How well do first-principles methods describe D023 TiAl3 (I4/mmm)?

### Lattice constant c
| source | value | notes |
|---|---|---|
| expt. | 8.577 Å | tetragonal |
| expt. | 8.591 Å | TiAl3 type, face-centred tetragonal cell |
| r²SCAN | 16.54 Å | calculated |
| GGA-PBEsol | 16.52 Å | calculated |
| GGA-PBE | 16.67 Å | calculated |

### Lattice constant a
| source | value | notes |
|---|---|---|
| expt. | 5.435 Å | TiAl3 type, face-centred tetragonal cell |
| GGA-PBE | 3.896 Å | calculated |
| r²SCAN | 3.875 Å | calculated |
| GGA-PBEsol | 3.865 Å | calculated |